DFT results

- gas-phase dissociative electron attachment e⁻ + Ti(tBu)Cl3 → TiCl3 + tBu⁻: ωB97M-V//ωB97X-D3(BJ) (remark: not checked against measurements) minimum energy thermochemically required for the reaction at 0 K 1.98 eV
- amorphous Si3N4 with 4.3 NH2 and 4.3 NH per nm², reaction N-H* + Ru(EtCp)2 → N-Ru(EtCp)* + EtCpH (Ru(EtCp)2 = bis(ethylcyclopentadienyl)ruthenium) at a full inhibitor layer of butanoic acid (bound by nPrCOOH + NH2* → C4H7O2* + NH3; 4.3 per nm²), less one molecule per cell,, 1.16 nm² cell: ωB97M-V//r²SCAN+rVV10 (remark: not checked against measurements; an unconfirmed saddle; its edge-sharing tetrahedra may be unusually reactive; one patch of a glass that a learned potential made; the slab has a lower form) ΔE‡ relative to the separated reactants 3.37 eV, Ea from the adsorbed state 4.30 eV, ΔETS = ETS(with inhibitor) − ETS(without inhibitor), best site on each surface 1.39 eV